Calculated properties

Gd$_{2}$ZrO$_{5}$ (P2$_{1}$/c, monoclinic) was studied in r2SCAN+U, at the ground state's structure, where its predicted Ce³⁺ 5d level position below the host CBM equals 0.31 eV.

Within r2SCAN+rVV10, BaMg$_{2}$Sb$_{2}$ (P-3m1, trigonal) is found to have a heat of formation of -0.96 eV per atom.

Within r2SCAN, ErCu₂Ge₂ (I4/mmm) is found to have a shear modulus of 61 GPa and an elastic modulus (E) of 155 GPa.

The (001) surface of Ti4VSi3 (I4/mcm) was studied in BEEF-vdW, on RPBE's structures, where its BEEF-vdW hydrogen adsorption energy E$_{ads}$ equals -1.03 eV, its BEEF-vdW sulfur adsorption energy E$_{ads}$ equals -3.17 eV and its E$_{ads}$(H) − E$_{ads}$(S) (BEEF-vdW) equals 2.14 eV.

Fe$_{13}$Ga$_{3}$(100) (Amm2, orthorhombic) was studied in r2SCAN, where its r2SCAN molecular adsorption energy of NH$_{3}$ equals -0.61 eV.

Within r2SCANh, CdAsP (I2$_{1}$2$_{1}$2$_{1}$, orthorhombic) is found to have a theoretical band gap of 1.29 eV.

Sr$_{16}$Ge$_{7}$WO$_{32}$ (P1, triclinic) was studied in r2SCANh, where its mean atomic volume equals 15.0 Å3/atom.

Within r2SCAN, Th$_{2}$PdZn$_{16}$ (R3m, rhombohedral) is found to have a mean atomic volume of 15.9 Å3/atom.

Within r2SCAN, BaGa$_{2}$Ge$_{2}$O$_{8}$ (C2/c, monoclinic) is found to have a mass per unit volume of 4.44 g/cm3, an energy above the convex hull of competing phases of 16 meV per atom and a cohesive energy per atom of 5.14 eV per atom.

Within r2SCAN, against HSE06's band edges, the point defect Mn$_{\mathrm{Si}}$ in Cu$_{2}$ZnSiTe$_{3}$S (Cm, monoclinic) is found to have an acceptor charge transition level referenced to the VBM of 0.03 eV, a min(E$_{T}$ − E$_{V}$, E$_{C}$ − E$_{T}$) for the deepest defect level of 0.31 eV, a defect-related photoluminescence (PL) peak energy of 0.74 eV and a classical capture barrier of 2.33 eV.

ScCoGe (Pnma) was studied in r2SCAN, from the Fermi surface, where its ⟨ω$_{p}$⟩ equals 1.47 eV.

HgCd$_{2}$Se$_{2}$S (Cmc2$_{1}$, orthorhombic) was studied in r2SCAN+rVV10, with faces that a learned potential relaxed and DFT didn't, where its 5 nm particle formation energy from slabs optimized with a machine learning potential rather than DFT equals -0.455 eV per atom.

Mg$_{2}$HgSe$_{3}$ (Cmc2$_{1}$, orthorhombic) was studied in r2SCAN+rVV10, where its mass per unit volume equals 5.00 g/cm3, its energy above the convex hull of competing phases equals 29 meV per atom and its cohesive energy per atom equals 3.11 eV per atom.

The (01-12) surface of CoZrF6 (R-3) was studied in HSE06, as a correction to r2SCAN+rVV10, where its E$_{vac}$ − E$_{VBM}$ (HSE06) equals 8.56 eV and its HSE06 electron affinity of the most stable surface equals 3.43 eV.

Ti$_{3}$AlB$_{4}$ (Pmmm, orthorhombic) was studied in RPA on RPBE's orbitals, for r2SCAN+rVV10's lowest face, where its surface energy γ (RPA) equals 1.92 J/m2.

PbAc$_{4}$Se$_{3}$ (I4/mmm, tetragonal) was studied in r2SCAN+rVV10, where its K$_{0}$ equals 61 GPa.

Bi$_{7}$TiSi$_{8}$O$_{28}$ (P1, triclinic) was studied in r2SCAN, where its heat of formation equals -2.34 eV per atom.

Within HSE06, CuIn$_{5}$Se$_{4}$S$_{4}$ (P-42m, tetragonal) is found to have a theoretical band gap of 1.36 eV. Experimentally, CuIn5Se4S4 (phase not stated) has a band gap of 1.3 eV (film, spray-pyrolysed).

Within r2SCAN, CaHf$_{3}$N$_{4}$(0001) (P6$_{3}$/mmc, hexagonal) is found to have a WF of 3.36 eV.

Ti$_{3}$N$_{2}$ (C2/m, monoclinic) was studied in r2SCAN, where its shear modulus equals 116 GPa and its elastic modulus (E) equals 295 GPa.

Within the study of adsorption in BEEF-vdW (on RPBE's structures), Cu$_{2}$SnTe$_{3}$(101) (Imm2, orthorhombic) is found to have a Bayesian error estimate σ for the adsorption energy of hydrogen (BEEF-vdW) of 0.07 eV.

PbMg$_{7}$Mo$_{16}$O$_{32}$ (I-42m, tetragonal) was studied in r2SCAN+U, where its mean atomic volume equals 12.3 Å3/atom.

The (221) surface of Nb2FeB2 (P4/mbm) was studied in r2SCAN, where its γ$_{surf}$ equals 3.37 J/m2.

Within r2SCAN, Co4Ir (I4/m) is found to have a shear modulus of 102 GPa and an elastic modulus (E) of 266 GPa.

Within r2SCAN+rVV10, Cu$_{2}$MgGeTe$_{4}$ (I-42m, tetragonal) is found to have a K$_{0}$ of 53 GPa.

Ni$_{3}$O$_{2}$(O$_{2}$)$_{3}$ (R-3, rhombohedral) was studied in r2SCAN, where its mass per unit volume equals 5.06 g/cm3, its cohesive energy per atom equals 3.88 eV per atom and its density of states at the Fermi level equals 0.358 per eV per atom.

Within r2SCAN, interstitial B in YTa2N4 (Cmcm) is found to have a single-atom boron binding energy in the host of -1.04 eV, an effective volume of one added boron atom of 5.1 Å3 and a B-induced change in net cell magnetic moment (one atom added) of 0.00 Bohr magnetons.

PbSnTe$_{2}$ (P4/mmm, tetragonal) was studied in r2SCAN, where its mass per unit volume equals 7.15 g/cm3, its energy above the convex hull of competing phases equals 6 meV per atom and its cohesive energy per atom equals 3.02 eV per atom.

Within r2SCAN, Y$_{2}$NpRu$_{3}$ (P4/mmm, tetragonal) (remark: the magnetic order is undecided) is found to have a largest atomic magnetic moment of 3.03 Bohr magnetons, a magnetisation μ$_{0M}$ of 0.00 T, a modulus of the electron spin polarization P(E$_{F}$) of 0.00 % and an energy of the lowest non-ferromagnetic order relative to the ferromagnetic state of -1 meV per magnetic atom.

The (101) surface of AgCuZnSiTe4 (I-4) was studied in r2SCAN, where its γ$_{surf}$ equals 0.34 J/m2.

Within r2SCAN+rVV10, CuGeAsS (R3m, rhombohedral) is found to have a net spin moment of 0.00 μB per atom.

Within r2SCAN, TiFe$_{2}$Al$_{5}$ (I4/mmm, tetragonal) (spin-unpolarized) is found to have a mass per unit volume of 4.45 g/cm3, a cohesive energy per atom of 4.24 eV per atom and a density of states at the Fermi level of 0.689 per eV per atom.